DFT results

According to r²SCAN, tetragonal lanthanum vanadium manganese phosphide LaVMnP₂ [I-4m2, tetragonal] (with the lattice vectors of SrVMnP₂) (remark: doubtful) has a magnetic moment per atom of 0.24 μ_B/atom.

According to r²SCAN, tetragonal PbGeTe₆ [P4/mmm, tetragonal] (+1.6% biaxial strain parallel to (110)) has an a-axis length of 6.306 angstrom, a unit-cell parameter c of 6.467 angstrom, a density ρ of 6.755 g/cm^3, a mean nearest-neighbour distance of 3.153 angstrom, a minimum distance from Te to its nearest neighbors of 3.153 angstrom and a distance from Te to its farthest first-shell neighbor of 3.234 angstrom.

According to HSE, orthorhombic cesium gallium telluride CsGaTe₂ [Ama2, orthorhombic] (remark: doubtful) has a harmonic mean of the directional hole effective masses of 0.829 m₀.

According to MACE-MPA-0 (machine-learned potential), WIr5Pd2 [Fmmm] has a Hill shear modulus of 160.7 GPa, a Young's modulus (Voigt–Reuss–Hill average) of 410.2 GPa, a νH of 0.276, a longitudinal sound velocity vl (polycrystalline) of 5.215 km/s, a polycrystalline transverse sound velocity of 2.900 km/s and a Debye temperature ΘD from the average sound velocity of 392.1 K.

According to TM, Pt6ZnSb [P4/mmm] (-1.2% biaxial strain in the (001) plane) has a calculated band gap of 0.00 eV.

At the GGA-PBEsol level, rhombohedral magnesium aluminum lead oxide MgAl₂PbO₆ [R3, rhombohedral] shows a calculated band gap of 1.42 eV.

At the HSEsol level, trigonal InBN₂ [P3m1, trigonal] (with the lattice vectors of GaBN₂) shows an electron band mass of 0.37 m₀.

According to SevenNet-0 (machine-learned potential), monoclinic magnesium zirconium manganese nitride Mg₂ZrMnN₄ [P2/m, monoclinic] has a lowest zone-center optical phonon frequency (negative if imaginary) of 64.24 cm-1.